crystal	symmetry	method	net spin moment [Bohr magnetons per atom]
Tl3VO4	Pmn21	DFT (r2SCAN)	0.00
MoBr2Cl4	P-1	HSEsol	0.00
tetragonal Fe2P2Sc	I4/mmm, no. 139	DFT (r2SCAN)	0.00
tetragonal FeRu4Si3	I41/amd, no. 141	r2SCAN+rVV10	0.52
orthorhombic B2CaCo2	Fddd, no. 70	DFT (PBE)	0.00
cubic AlN4Ti3	Pm-3m, no. 221	DFT (r2SCAN)	0.00
monoclinic Hf4O11V2	C2/m, no. 12	DFT (PBE)	0.24
B2 InY	Pm-3m, no. 221	DFT (r2SCAN)	0.00
HfOsSi	Pnma	DFT (r2SCAN)	0.00
tetragonal As2Mn2Zn	P-4m2, no. 115	r2SCAN+rVV10	0.00
Ge2SeS	P21/m	HSE06+D3	0.00
KV3Te3	P-1	DFT (r2SCAN)	0.00
cubic thallium(I) hexafluorosilicate (Tl2SiF6)	Fm-3m, no. 225	DFT (r2SCAN)	0.00
tetragonal Cd2GaLiS4	I-4, no. 82	r2SCANh	0.00
tetragonal F7KTi2	P4/m, no. 83	r2SCAN+U	0.00
triclinic Mn6O7	P-1, no. 2	DFT (r2SCAN)	0.00
rhombohedral CaF6Sn	R-3, no. 148	r2SCAN0	0.00
trigonal KrTe4W2	P-3m1, no. 164	DFT (r2SCAN)	0.00
triclinic Fe3LiO4	P-1, no. 2	r2SCAN+U	0.62
O3-NaO2Ti	-	r2SCAN+U+rVV10	0.00
monoclinic Cl2ILa2	C2/m, no. 12	r2SCAN+rVV10	0.00
orthorhombic Ni3Ta	Pmmn, no. 59	DFT (PBE)	0.00
cubic F12K4NiPd3	Im-3m, no. 229	r2SCAN+U	0.00
cubic AuBa2N	Fd-3m, no. 227	r2SCAN+rVV10	0.00
triclinic F3NO3S	P1, no. 1	r2SCAN+D4	0.00
cubic As4Ni3Th3	I-43d, no. 220	r2SCAN+rVV10	0.00
rhombohedral Ge2KPt	R-3m, no. 166	r2SCAN+rVV10	0.00
rhombohedral Bi8Mg9	R-3m, no. 166	r2SCAN+rVV10	0.00
monoclinic Cl4MnN2O2	C2/m, no. 12	r2SCAN+rVV10	0.56
hexagonal mercuric telluride (HgTe)	P63/mmc, no. 194	r2SCAN+D4	0.00
MgVCl4	P2/m	r2SCAN+U	0.00
MgV5O6	R-3m	r2SCAN+U	0.00